DFT results

1. cubic titanium carbide (Fm-3m), solute Ga atoms, rich limits set by the pure elements or spontaneous vacancies, ignoring other compounds: RPBE on r2SCAN geometries (remark: the same calculation in r2SCAN missed its lab check) activation energy for C-vacancy-mediated diffusion at equilibrium under Ti-rich conditions, referenced to the most stable site 2.35 eV, activation energy for C-vacancy-mediated diffusion at equilibrium under C-rich conditions, referenced to the most stable site 2.85 eV